Simulation summary

With r2SCAN, we obtain for NaCu3Hg2Ge2S8 (C2) a harmonic average of the effective mass of holes over crystal directions of 0.364 m_0 and an energy relative to the composition-weighted average of Na2HgGeS4 and Cu2HgGeS4 in their I-42m forms of 19.07 meV/atom.

Calculations on NbVS6 (P-1) with MACE-MPA-0 (machine-learned potential) (remark: doubtful: it includes the strain energy of another functional's geometry) yield a formation energy per atom of -0.7 eV/atom.